Simulation summary

Calculations on zincochromite (zinc chromite) with BLYP (remark: in its own antiferromagnetic order) yield a magnetic moment per atom of 0.00 μ_B/atom. Calculations on Na2Ti2As2O in I4/mmm with revPBE (remark: in its own antiferromagnetic order) yield a magnetic moment per atom of 0.00 μ_B/atom.